formula	theory	remark	log₁₀ of the upper limit on doping in cm⁻³
niobium-doped WSe₂ with a dopant concentration of 10^18.5 cm⁻³, annealed at 675 °C after growth at 800 °C, an anion share of 0 and a hydrogen partial pressure of 10^−4 bar	VASP (PBEsol with hybrid band edges)	in holes, at the solubility limit	20.34